Calculated properties

F⁻ + OsO$_{3}$⁺ ion-pair channel of gas-phase OsO$_{3}$F under electron impact by r2SCAN-D4//ωB97X-D3(BJ) (remark: not checked against measurements) → thermochemical threshold energy at 0 K 10.71 eV